Calculations on Be2NH (R-3m, no. 166) with DFT-HSE06 yield a theoretical min. direct gap of 5.79 eV.

Calculations on LiCr2F6 (Pc) with DFT-r2SCAN yield an E_f of -3.0 eV atom⁻¹.

With DFT-HSE06, we obtain for TlInBr2 (R-3m, no. 166) a theoretical min. direct gap of 2.09 eV.

With DFT-r2SCAN, we obtain for MnFe2Ir4 (I4/mmm) a net spin moment of 0.0 μB per atom.